* C4H6Cl10Ge4 [P-1, triclinic], uniaxially strained by +1% along [010]: r2SCAN+D3(BJ) total energy per atom referenced to zero strain -0.019 meV atom⁻¹, uniaxial stress (+ tensile, − compressive) 0.025 GPa
* Sn2Hf [Cmcm, orthorhombic], shear strain of +3% between the [001] and [010] directions: MACE-MPA-0 (machine-learned potential) total energy per atom referenced to zero strain 3.553 meV atom⁻¹, shear stress σ_s 1.673 GPa
* HfSiSe (hafnium silicon selenide) [P4/nmm, tetragonal], (100) in-plane biaxial strain of +1%: PBEsol total energy per atom referenced to zero strain 2.105 meV atom⁻¹, average in-plane stress (σ_xx + σ_yy)/2 (tensile > 0) 2.164 GPa
* SnCa6Sr6Si5 [P-6, hexagonal], (0001) in-plane biaxial strain of +0.75%: PBEsol total energy per atom referenced to zero strain 0.721 meV atom⁻¹, average in-plane stress (σ_xx + σ_yy)/2 (tensile > 0) 0.559 GPa
* TiSn2S3Se3 [R3], +2% uniaxial strain along [11-20]: r2SCAN+D3(BJ) total energy per atom referenced to zero strain 2.750 meV atom⁻¹, uniaxial stress (+ tensile, − compressive) 1.921 GPa
* 4H-SiC [P63mc], +3.6% shear strain between [1-100] and [0001]: MACE-MPA-0 (machine-learned potential) total energy per atom referenced to zero strain 5.786 meV atom⁻¹, shear stress σ_s 4.876 GPa
* In2Cu9Ge [P4/mmm, tetragonal], (110) in-plane biaxial strain of +2%, no out-of-plane cell relaxation: PET-OMAD-S (machine-learned potential) total energy per atom referenced to zero strain 8.259 meV atom⁻¹, average in-plane stress (σ_xx + σ_yy)/2 (tensile > 0) 4.789 GPa
* tetragonal dizinc titanate, (001) in-plane biaxial strain of -0.75%: r²SCAN total energy per atom referenced to zero strain 0.773 meV atom⁻¹, average in-plane stress (σ_xx + σ_yy)/2 (tensile > 0) -1.500 GPa
* ordered InP0.8Sb0.2 [I-4m2, tetragonal], uniaxially strained by +0.75% along [001]: GFN1-xTB (tight binding) total energy per atom referenced to zero strain 0.261 meV atom⁻¹, uniaxial stress (+ tensile, − compressive) 0.320 GPa
* TiMo2Se6 [P3m1], +5.4% shear strain between [1-100] and [11-20]: rev-vdW-DF2 total energy per atom referenced to zero strain 9.973 meV atom⁻¹, shear stress σ_s 2.868 GPa
* C10HgMn2O10 [P-1, triclinic], (010) in-plane biaxial strain of +4.5%: r2SCAN+rVV10 total energy per atom referenced to zero strain 3.357 meV atom⁻¹, average in-plane stress (σ_xx + σ_yy)/2 (tensile > 0) 0.690 GPa
* NiAl2 [C2/m], +0.75% biaxial strain in the (100) plane: EAM (force field) total energy per atom referenced to zero strain 1.098 meV atom⁻¹, average in-plane stress (σ_xx + σ_yy)/2 (tensile > 0) 1.731 GPa
* NiFe2Mn [P4/mmm, tetragonal], (001) in-plane biaxial strain of +1.6%, no out-of-plane cell relaxation: r²SCAN (remark: doubtful) total energy per atom referenced to zero strain 6.044 meV atom⁻¹, average in-plane stress (σ_xx + σ_yy)/2 (tensile > 0) 4.659 GPa
* Sc6SeTe8 [P3m1, trigonal], (0001) in-plane biaxial strain of +2%, no out-of-plane cell relaxation: rev-vdW-DF2 total energy per atom referenced to zero strain 6.309 meV atom⁻¹, average in-plane stress (σ_xx + σ_yy)/2 (tensile > 0) 1.744 GPa
* Cu2NiTaTi [P4/nmm, tetragonal], (110) in-plane biaxial strain of -3.6%: EAM (force field) (remark: doubtful: it relaxed to a cell whose proportions differ from the given one's by over 8%) total energy per atom referenced to zero strain 30.93 meV atom⁻¹, average in-plane stress (σ_xx + σ_yy)/2 (tensile > 0) -10.56 GPa
* Ba2RhPdSn4 [Amm2], -3% biaxial strain in the (100) plane: r²SCAN total energy per atom referenced to zero strain 12.10 meV atom⁻¹, average in-plane stress (σ_xx + σ_yy)/2 (tensile > 0) -2.333 GPa
* Ti2KCsO12I2 [C2, monoclinic], (001) in-plane biaxial strain of +2.4%: PET-MAD-S 1.6+D3(BJ) (machine-learned potential) total energy per atom referenced to zero strain 4.129 meV atom⁻¹, average in-plane stress (σ_xx + σ_yy)/2 (tensile > 0) 1.673 GPa
* NiCu6 [C2/m], +1.5% uniaxial strain along [010], other dimensions held: MEAM (force field) total energy per atom referenced to zero strain 1.907 meV atom⁻¹, uniaxial stress (+ tensile, − compressive) 3.392 GPa
* Pb4SbAsBr2 [I-4m2, tetragonal], (001) in-plane biaxial strain of +4.5%, no out-of-plane cell relaxation: PET-OMAD-S (machine-learned potential) total energy per atom referenced to zero strain 34.29 meV atom⁻¹, average in-plane stress (σ_xx + σ_yy)/2 (tensile > 0) 3.468 GPa
* CV2 [P-3m1, trigonal], (11-20) in-plane biaxial strain of -1%: PET-OMAD-S (machine-learned potential) total energy per atom referenced to zero strain 3.133 meV atom⁻¹, average in-plane stress (σ_xx + σ_yy)/2 (tensile > 0) -4.884 GPa
* WMo3Se3Te5 [P3m1], +1.5% biaxial strain in the (0001) plane: rev-vdW-DF2 total energy per atom referenced to zero strain 5.228 meV atom⁻¹, average in-plane stress (σ_xx + σ_yy)/2 (tensile > 0) 2.410 GPa
* Zn2Hg2S3Te [R3m, rhombohedral], (11-20) in-plane biaxial strain of +1%: PET-MAD-S 1.6 (machine-learned potential) total energy per atom referenced to zero strain 1.539 meV atom⁻¹, average in-plane stress (σ_xx + σ_yy)/2 (tensile > 0) 0.959 GPa
* PtCr [Pmma, orthorhombic], (001) in-plane biaxial strain of -2%: SevenNet-l3i5 (machine-learned potential) total energy per atom referenced to zero strain 15.24 meV atom⁻¹, average in-plane stress (σ_xx + σ_yy)/2 (tensile > 0) -9.093 GPa
* Ta3Hf2Cr3C8 [P2/m, monoclinic], uniaxially strained by +3% along [001]: PET-OMat-S (machine-learned potential) total energy per atom referenced to zero strain 9.600 meV atom⁻¹, uniaxial stress (+ tensile, − compressive) 9.925 GPa